Calculations on 2H-SiC (P63mc, No. 186) with the Wannier-Mott model (on r2SCAN's masses and permittivity) (remark: by the Wannier-Mott model) yield a calculated binding energy of the exciton that the optical gap counts of 0.06 eV.
Calculations on tetragonal ZnBeSi2P4 (I-4, No. 82) with HSE06 hybrid DFT yield a volume of 17.8 Å³/atom.
Calculations on β-Nb2N (P-31m) with DFT (PBEsol) yield a volume of 13.2 Å³/atom.
With HSE06 hybrid DFT, we obtain for AgV3O8 (P21/m) a calculated least direct gap of 2.11 eV.